First-principles data

Sr2Pd3P3 in #71 by r²SCAN -> EPC constant λ 0.39, relative contribution of the three lowest phonon branches to λ 26 %, superconducting transition temperature 0.19 K, superconducting critical temperature T_c (anisotropic calculation) 0.59 K, T_c^McMillan 0.22 K, Tc (Allen-Dynes) 0.22 K
Nb2Sn in #139 by PBEsol + SOC -> EPC constant λ 0.30, relative contribution of the three lowest phonon branches to λ 34 %, superconducting transition temperature 0.00 K, superconducting critical temperature T_c (anisotropic calculation) 0.00 K, phonon-enhanced Sommerfeld coefficient 4.4 mJ/(K² mol of formula units), total DOS at the Fermi level (both spins) 0.48 per eV per atom